{"compound": "clean Ir(111) surface", "system": "surface Ir atom (bonded to 9 Ir, and to Ga of the adsorbate; level with the adsorbate-free surface's top heavy atom; one of 3 alike) beside reacted GaMe3 (split into CH3Ga (on Ir) and 2 × CH3 (on Ir)), coverage 0.98 × 10¹⁴ cm⁻²", "method": "PBEsol ΔSCF on r²SCAN+rVV10 geometries", "remark": "its lab check passed, but had no case like this; other products may be lower", "Ir 4f7/2 XPS peak position on a Fermi-referenced binding-energy scale calibrated with one measured line [eV]": 60.32, "Ir 4f7/2 chemical shift referenced to the substrate's own Ir 4f7/2 line [eV]": -0.49}